Computed values

At the r2SCAN level, BaO32PbTa15 [R3] shows a density of states within about 0.4 eV of the Fermi level of 0.160 states/eV per atom.

At the vdW-DF-C09 level, a neutral copper vacancy (V_Cu) in CuFe2S3 [Pnma] (24-atom cell) shows a density of states within about 0.4 eV of the Fermi level of 0.736 states/eV per atom, a net spin moment of the cell of 0.016 μB and a largest spin moment on one atom of 0.052 μB.

At the r2SCAN level, a neutral Si vacancy (site 2 of 3) in Ca2Rh3AlSi4 [P-4m2] (30-atom cell) shows a density of states within about 0.4 eV of the Fermi level of 0.482 states/eV per atom.

At the r2SCAN level, a neutral magnesium antisite on the ruthenium site (Mg_Ru) in MgRu2Ta [Fm-3m] (32-atom cell) shows a density of states within about 0.4 eV of the Fermi level of 0.570 states/eV per atom.